First-principles data

orthorhombic ZrTaAl2 in Pnma, No. 62 by r²SCAN -> atomic volume 18 Å³ per atom
triclinic C8H20N2O4 in P-1, No. 2 by r2SCAN+rVV10 -> C11 31.3 GPa, C12 14.1 GPa, C13 10.4 GPa, C22 21.3 GPa, C23 8.7 GPa, C33 18.9 GPa
tetragonal FrSrSb in P4/nmm, No. 129 by r2SCAN+rVV10 -> atomic volume 48 Å³ per atom
CuHgNiF6 in P42nm by r2SCAN+U -> mean atoms-in-molecules (AIM) charge on Cu 1.47 e, mean atoms-in-molecules (AIM) charge on Hg 1.36 e, mean atoms-in-molecules (AIM) charge on Ni 1.52 e, mean atoms-in-molecules (AIM) charge on F -0.72 e
BaAg9In2 in R-3m by r²SCAN -> color coordinate L* 87, CIELAB a* 4, colour coordinate b* 6, CIELAB chroma C* 7
tetragonal CuNiFeF6 in P4_2nm, No. 102 by r2SCAN+U -> bulk modulus divided by modulus of rigidity 4.10, speed of longitudinal sound waves 5.82 km/s, vt 2.50 km/s, average sound velocity 2.82 km/s, Debye temperature TD 373 K, minimum lattice thermal conductivity 1.2 W m-1 K-1
monoclinic La(CN2)Cl in P2_1/m, No. 11 by r2SCAN shifted to the HSE06 gap -> photon energy hν at the 1 per micron onset of direct absorption 5.06 eV, calculated absorption threshold measured from the band-gap energy 0.39 eV, photon energy hν at the 10 per micron onset of direct absorption 5.07 eV, direct optical absorption coefficient α at λ = 589 nm 0.00 per μm, maximum theoretical PV efficiency for a 0.5-micrometer-thick absorber (direct absorption only) 0.0 %
trigonal Pt3Rh2Se10 in P-3m1, No. 164 by r2SCAN+rVV10 -> N(EF) including spin-orbit coupling 0.28 per eV per atom